Simulation summary

With r2SCAN with spin–orbit coupling, we obtain for CoY<sub>2</sub>Si (space group No. 38) an orbital moments (spins along c, Co) of 0.090 μB and an orbital moments (spins along a, Co) of 0.076 μB.

Calculations on Pt<sub>3</sub>Mg<sub>2</sub>As (space group No. 166) with r²SCAN yield a states at Fermi level with spin-orbit coupling of 0.36 per eV per atom.

With HSE, we obtain for NiZnLa<sub>2</sub>O<sub>6</sub> (space group No. 12) a computed least direct gap of 2.60 eV and a computed band gap with spin-orbit coupling of 2.06 eV.

With r²SCAN, we obtain for AlCuBa (space group No. 198) a plasma frequency of 1.61 eV, a rms Fermi velocity of 3.52 ×10⁵ m/s and a resistivity times mean free path of 70.8 ×10⁻¹⁶ Ω m².

With r2SCAN+rVV10, we obtain for SrBi2Sb (space group P4/mmm) a resistivity times mean free path along worst axis of 13.0 ×10⁻¹⁶ Ω m².

With r2SCAN+rVV10, we obtain for Bi<sub>3</sub>In<sub>8</sub> (space group No. 12) an elastic constant (C44) of 6.0 GPa, an elastic constant (C55) of 4.6 GPa, an elastic constant (C66) of 13.6 GPa, an elastic constant (C15) of 0.8 GPa, an elastic constant (C25) of 0.1 GPa and an elastic constant (C35) of 4.7 GPa.

Calculations on NpTl<sub>4</sub>S<sub>4</sub> (space group No. 12) with r2SCAN+rVV10 yield an electron mass (along b) of 3.0 m_e, an electron mass (at 7° from [10−1]) of 8.0 m_e and an electron mass (at 11° from [101]) of 9.9 m_e.

With r²SCAN, we obtain for Ag<sub>2</sub>SrSiSe<sub>2</sub>S<sub>2</sub> (space group No. 5) a mean Bader basin volume (Ag) of 21.3 Å³, a mean Bader basin volume (Sr) of 20.1 Å³, a mean Bader basin volume (Si) of 6.8 Å³, a mean Bader basin volume (Se) of 31.2 Å³ and a mean Bader basin volume (S) of 28.3 Å³.

Calculations on Pt2AsTe (space group R3m) with r2SCAN+rVV10 yield an electrons per atom (filled shells, Pt 5d) of 8.9, a band centre from the Fermi level (filled shells, Pt 5d) of -3.58 eV, an electrons per atom (filled shells, As 4s) of 1.8, a band centre from the Fermi level (filled shells, As 4s) of -11.05 eV, an electrons per atom (filled shells, As 4p) of 3.3 and a band centre from the Fermi level (filled shells, As 4p) of -3.71 eV.

Calculations on NpYTl<sub>2</sub>Cl<sub>8</sub> (space group No. 10) with r2SCAN+rVV10 shifted to the HSE06 gap yield a refractive index at long wavelengths of 1.80, an electronic permittivity of 3.24, a refractive index at 589 nm of 1.84, a birefringence at long wavelengths of 0.116, a birefringence at 589 nm of 0.130 and a Abbe number of 29.

Calculations on AgCu<sub>4</sub>Y<sub>5</sub> (space group No. 123) with r²SCAN (remark: metallic, and in good metals electrons carry most of the heat) yield a bulk over shear modulus of 2.08, a longitudinal sound speed of 4.41 km/s, a transverse sound speed of 2.38 km/s, a mean sound speed of 2.66 km/s, a Debye temperature of 285 K and a minimum lattice thermal conductivity of 0.66 W/(m K).

With r²SCAN, we obtain for Os<sub>4</sub>Er<sub>3</sub>Ge<sub>13</sub> (space group No. 223) an elastic constant (C11) of 241 GPa, an elastic constant (C12) of 74.0 GPa and an elastic constant (C44) of 65.4 GPa.